When a (001)-oriented surface of HfGaAl (space group P4/nmm) (7.0 Å film) is calculated with optB88-vdW (remark: doubtful: it includes the strain energy of another functional's geometry), the specific surface energy is 1.65 J/m².
We ran r2SCAN+rVV10 on a (100)-oriented surface of Fe6Ga2Al (space group C2/m) (5.9 Å film) (remark: doubtful: it includes the strain energy of another functional's geometry) and found that its specific surface energy is 2.23 J/m².
We ran LDA on a (110)-oriented surface of In3P2Sb (space group Cmc21) (8.4 Å film) (remark: doubtful: it includes the strain energy of another functional's geometry) and found that its specific surface energy is 0.56 J/m².
When the (110) surface of SrCa2Au3 (space group P4/mmm) (10.3 Å film) is calculated with r2SCAN, the specific surface energy is 0.65 J/m².
When the (11-20) surface of ZnWN2 (space group P63/mmc) (5.8 Å film) is calculated with r2SCAN, the specific surface energy is 2.72 J/m².
We ran PET-OMat-S (machine-learned potential) on the (110) surface of Sr3NiAu (space group C2/m) (12.0 Å film) and found that its specific surface energy is 0.50 J/m².
When a (110)-oriented surface of Ir2CuZn (space group P4mm) (7.7 Å film) is calculated with BEEF-vdW (remark: doubtful: it includes the strain energy of another functional's geometry), the specific surface energy is 2.05 J/m².
When the (11-20) surface of YCuSi (space group P63/mmc) (6.1 Å film) is calculated with r2SCAN, the specific surface energy is 1.80 J/m².
When a (111)-oriented surface of La6NiSn2 (space group Fm-3m) (11.7 Å film) is calculated with r2SCAN, the specific surface energy is 0.67 J/m².
We ran HSEsol on a (11-20)-oriented surface of ordered K1.5Na1.5Bi (space group P3m1) (5.6 Å film) (remark: doubtful: it includes the strain energy of another functional's geometry) and found that its specific surface energy is 0.23 J/m².
When a (100)-oriented surface of BeZnGe2As4 (space group I-4) (8.3 Å film) is calculated with PET-MAD-S 1.6+D3(BJ) (machine-learned potential), the specific surface energy is 1.26 J/m².
We ran r2SCAN on a (110)-oriented surface of Ti3Al7 (space group C2/m) (3.7 Å film) and found that its specific surface energy is 1.87 J/m².